DFT results

Calculations on a two-dimensional (2D) nanosheet of TiSnTaS6 (Cm) (2-layer-thick film) with r2SCAN+rVV10+SOC yield a N(E) within ~0.2 eV of EF of 0.288 states/eV per atom.
With hybrid DFT (HSE06), we obtain for a Zr5Fe4Rh(110) slab (P4/mmm) (t_film = 4.5 Å) (remark: doubtful: it includes the strain energy of another functional's geometry) a surface energy γ of 1.52 J m⁻².
Calculations on a neutral Mo-on-Co antisite defect (MoCo) in Mo6CoPt (P4/mmm) (relative to the pure elements, supercell of 32 atoms) with BEEF-vdW (remark: doubtful: it includes the strain energy of another functional's geometry) yield a formation energy E_f of 1.27 eV.
With HSE06+SOC, we obtain for Ga substituting for Cd in Cs3CdBr5 (I4/mcm) (1 in 4) a calculated width of the largest electronic gap close to EF of 2.143 eV, a calculated energy separation between the highest filled and lowest empty states of 1.124 eV, a net spin magnetization integrated over the cell of 0.997 Bohr magnetons, a largest local magnetic moment (spin contribution) of 0.341 Bohr magnetons and a magnitude of the largest atomic orbital magnetic moment of 0.004 Bohr magnetons.